DFT results

| Formula | Space group | Theory | Remark | Result |
|---|---|---|---|---|
| SbPO4 (antimony(III) phosphate) | Cmcm, #63 | r2SCAN+rVV10 | doubtful | hole effective mass (harmonic mean over directions) 0.652 m0 |
| Mg4ZnO5 | R-3m | TASK | - | hole effective mass (harmonic mean over directions) 1.354 m0 |
| LuAlCO | R-3m, #166 | SOGGA11 | - | hole effective mass (harmonic mean over directions) 0.432 m0 |
| Li2ZnPbO4 | I-42m, #121 | r²SCAN | - | hole effective mass (harmonic mean over directions) 1.017 m0 |
| Ba3Hf2ZrO9 | P-3m1 | r2SCAN+rVV10 | doubtful | hole effective mass (harmonic mean over directions) 1.265 m0 |
| NbOsAs | F-43m, #216 | revTPSS | doubtful: the gap is so narrow that the bands may be inverted | hole effective mass (harmonic mean over directions) 0.492 m0 |
| Au2MgSiSe2Te2 | C2, #5 | AM05 | - | hole effective mass (harmonic mean over directions) 0.643 m0 |
| SrAlSnH | P3m1 | r²SCAN | doubtful: two programs disagree under PBEsol | hole effective mass (harmonic mean over directions) 0.192 m0 |
| AuGaTe2 | P1, #1 | HISS | doubtful: it relaxed to a cell whose proportions differ from the given one's by over 8% | hole effective mass (harmonic mean over directions) 0.619 m0 |
| K2PF5 | I4mm, #107 | DFT-LDA | doubtful | hole effective mass (harmonic mean over directions) 4.085 m0 |
| Rb5TlC2O6F2 | Pm, #6 | r²SCAN | doubtful | hole effective mass (harmonic mean over directions) 6.504 m0 |
| Li2TaBiO6 | R3 | GGA-PBEsol | - | hole effective mass (harmonic mean over directions) 2.068 m0; G_VRH 82.12 GPa; modulus of elasticity (Hill average) 200.1 GPa; elastic stiffness coefficient c11 213.1 GPa; elastic stiffness coefficient c12 50.96 GPa |
| Li2B2STe2Se | C2, #5 | GGA-PBEsol | - | hole effective mass (harmonic mean over directions) 0.333 m0; G_VRH 27.08 GPa; modulus of elasticity (Hill average) 68.83 GPa; polycrystalline Poisson's ratio ν (Hill average) 0.271; longitudinal acoustic velocity (polycrystalline average) 4.424 km/s |
| Zn3In3As2PTe3 | Cm | r²SCAN | - | hole effective mass (harmonic mean over directions) 0.484 m0; highest Gamma-point phonon wavenumber of the calculated cell 316.6 cm-1; excess enthalpy over a mechanical mixture of R3m ZnInAsTe and R3m ZnInPTe -0.001 meV per atom |
| Cs3BO3 (cesium orthoborate) | P63/m, #176 | TASK | doubtful | hole effective mass (harmonic mean over directions) 5.874 m0 |
| NaLaTi2O6 (sodium lanthanum titanate) | C2/m, #12 | r²SCAN | - | hole effective mass (harmonic mean over directions) 2.268 m0 |